Calculated properties

PtSc2Zn2 (Cmmm, no. 65) by r2SCAN -> colour parameter L* 76, CIE a* 1, CIELAB yellow-blue coordinate b* 12, CIELAB chroma 12